Computed values

formula, symmetry, functional, result
BaAs2, Pc, Boltzmann equation in r2SCAN+rVV10, "fractional contribution of intermode tunnelling to κph at T = 300 K from the phonon Boltzmann equation in r2SCAN 24.85 %; ratio of κL in the most conductive direction to that in the least conductive at 300 K (Boltzmann transport, r²SCAN) 1.45; worst-direction phonon thermal conductivity kph at 300 K (Boltzmann transport, r2SCAN) 0.51 W m-1 K-1; mean relative spectral width of the phonon modes at 300 K from Boltzmann transport theory at the r²SCAN level 3.71 %; average lattice thermal conductivity at 300 K (r2SCAN+rVV10) 0.60 W m-1 K-1"
chalcopyrite CuAlS2, I-42d, Boltzmann equation in r2SCAN, "fractional contribution of intermode tunnelling to κph at T = 300 K from the phonon Boltzmann equation in r2SCAN 1.81 %; ratio of κL in the most conductive direction to that in the least conductive at 300 K (Boltzmann transport, r²SCAN) 1.03; worst-direction phonon thermal conductivity kph at 300 K (Boltzmann transport, r2SCAN) 6.90 W m-1 K-1; mean relative spectral width of the phonon modes at 300 K from Boltzmann transport theory at the r²SCAN level 2.39 %; orientationally averaged κ_lat at 300 K from r2SCAN 7.1 W m-1 K-1"
BaBi2O6, P-31m, Boltzmann equation in r2SCAN, "fractional contribution of intermode tunnelling to κph at T = 300 K from the phonon Boltzmann equation in r2SCAN 3.35 %; ratio of κL in the most conductive direction to that in the least conductive at 300 K (Boltzmann transport, r²SCAN) 1.89; lattice thermal conductivity along the least conductive direction at 300 K (r2SCAN) 2.61 W m-1 K-1; mean relative spectral width of the phonon modes at 300 K from Boltzmann transport theory at the r²SCAN level 1.47 %; directionally averaged lattice thermal conductivity κL at 300 K from the r2SCAN phonon BTE 4.17 W m-1 K-1"
CaSn4Te5, I4/mmm, Boltzmann equation in r2SCAN+rVV10, fractional contribution of intermode tunnelling to κph at T = 300 K from the phonon Boltzmann equation in r2SCAN 19.38 %; lattice thermal conductivity anisotropy κ_max/κ_min at 300 K (dispersion-corrected r2SCAN) 2.06; lowest directional κL at 300 K (r2SCAN+vdW) 0.84 W m-1 K-1; average frequency-normalised phonon broadening at 300 K from r2SCAN including dispersion interactions 6.6 %; directionally averaged lattice thermal conductivity κL at 300 K from the r2SCAN phonon BTE 1.43 W m-1 K-1
Pb2MgO5, Cmcm, Boltzmann equation in r2SCAN, "fractional contribution of intermode tunnelling to κph at T = 300 K from the phonon Boltzmann equation in r2SCAN 5.97 %; ratio of κL in the most conductive direction to that in the least conductive at 300 K (Boltzmann transport, r²SCAN) 1.41; worst-direction phonon thermal conductivity kph at 300 K (Boltzmann transport, r2SCAN) 4.31 W m-1 K-1; mean phonon Γ/ω (r2SCAN, 300 K) 4.0 %; orientationally averaged κ_lat at 300 K from r2SCAN 5.32 W m-1 K-1"
Al2Sn4O10(O2), P-1, Boltzmann equation in r2SCAN+rVV10, "fractional contribution of intermode tunnelling to κph at T = 300 K from the phonon Boltzmann equation in r2SCAN 12.18 %; ratio of κL in the most conductive direction to that in the least conductive at 300 K (Boltzmann transport, r²SCAN) 1.72; worst-direction phonon thermal conductivity kph at 300 K (Boltzmann transport, r2SCAN) 2.47 W m-1 K-1; mean relative spectral width of the phonon modes at 300 K from Boltzmann transport theory at the r²SCAN level 2.24 %; directionally averaged lattice thermal conductivity κL at 300 K from the r2SCAN phonon BTE 3.15 W m-1 K-1; average lattice thermal conductivity at 300 K for a grain size of 20 nm (r2SCAN+rVV10) 2.04 W m-1 K-1"
LiSrSb, Pnma, Boltzmann equation in r2SCAN, "fractional contribution of intermode tunnelling to κph at T = 300 K from the phonon Boltzmann equation in r2SCAN 4.00 %; ratio of κL in the most conductive direction to that in the least conductive at 300 K (Boltzmann transport, r²SCAN) 1.66; worst-direction phonon thermal conductivity kph at 300 K (Boltzmann transport, r2SCAN) 2.37 W m-1 K-1; mean relative spectral width of the phonon modes at 300 K from Boltzmann transport theory at the r²SCAN level 2.10 %; directionally averaged lattice thermal conductivity κL at 300 K from the r2SCAN phonon BTE 3.03 W m-1 K-1"
Cu2AlBS4, I-4, Boltzmann equation in r2SCAN, "fractional contribution of intermode tunnelling to κph at T = 300 K from the phonon Boltzmann equation in r2SCAN 2.02 %; ratio of κL in the most conductive direction to that in the least conductive at 300 K (Boltzmann transport, r²SCAN) 1.19; worst-direction phonon thermal conductivity kph at 300 K (Boltzmann transport, r2SCAN) 6.73 W m-1 K-1; mean relative spectral width of the phonon modes at 300 K from Boltzmann transport theory at the r²SCAN level 2.00 %; orientationally averaged κ_lat at 300 K from r2SCAN 7.2 W m-1 K-1"
SrMo2O4(PO4)2, P21/c, Boltzmann equation in r2SCAN, "fractional contribution of intermode tunnelling to κph at T = 300 K from the phonon Boltzmann equation in r2SCAN 18.43 %; ratio of κL in the most conductive direction to that in the least conductive at 300 K (Boltzmann transport, r²SCAN) 2.16; worst-direction phonon thermal conductivity kph at 300 K (Boltzmann transport, r2SCAN) 1.39 W m-1 K-1; mean relative spectral width of the phonon modes at 300 K from Boltzmann transport theory at the r²SCAN level 2.26 %; orientationally averaged κ_lat at 300 K from r2SCAN 1.95 W m-1 K-1"
In3AsSe3, Cm, Boltzmann equation in r2SCAN+rVV10, "fractional contribution of intermode tunnelling to κph at T = 300 K from the phonon Boltzmann equation in r2SCAN 2.99 %; ratio of κL in the most conductive direction to that in the least conductive at 300 K (Boltzmann transport, r²SCAN) 2.35; worst-direction phonon thermal conductivity kph at 300 K (Boltzmann transport, r2SCAN) 1.47 W m-1 K-1; mean relative spectral width of the phonon modes at 300 K from Boltzmann transport theory at the r²SCAN level 1.90 %; average lattice thermal conductivity at 300 K (r2SCAN+rVV10) 2.32 W m-1 K-1"
BiGa2S4, P4/nnc, Boltzmann equation in r2SCAN+rVV10, "fractional contribution of intermode tunnelling to κph at T = 300 K from the phonon Boltzmann equation in r2SCAN 4.43 %; ratio of κL in the most conductive direction to that in the least conductive at 300 K (Boltzmann transport, r²SCAN) 2.25; worst-direction phonon thermal conductivity kph at 300 K (Boltzmann transport, r2SCAN) 3.37 W m-1 K-1; mean relative spectral width of the phonon modes at 300 K from Boltzmann transport theory at the r²SCAN level 1.61 %; directionally averaged lattice thermal conductivity κL at 300 K from the r2SCAN phonon BTE 4.78 W m-1 K-1"
ZnBe2Te3, Cc, Boltzmann equation in r2SCAN, "fractional contribution of intermode tunnelling to κph at T = 300 K from the phonon Boltzmann equation in r2SCAN 0.58 %; ratio of κL in the most conductive direction to that in the least conductive at 300 K (Boltzmann transport, r²SCAN) 1.16; worst-direction phonon thermal conductivity kph at 300 K (Boltzmann transport, r2SCAN) 16.06 W m-1 K-1; mean relative spectral width of the phonon modes at 300 K from Boltzmann transport theory at the r²SCAN level 0.53 %; orientationally averaged κ_lat at 300 K from r2SCAN 17.5 W m-1 K-1"